optB88-vdW run on MgLaRh4 (space group No. 216) finished: DOS within ~0.2 eV of E_F = 0.920 states/eV per atom